α-alumina, vanadium atom occupying an Al lattice site, charge -1, spin 3/2, about C3 symmetry, nucleus: V with 6 O at 2.03 to 2.08 Å, part of the defect and with the most spin; PBEsol on HSE06 geometries (remark: not checked against measurements); vanadium-51 quadrupolar coupling CQ: -0.48 MHz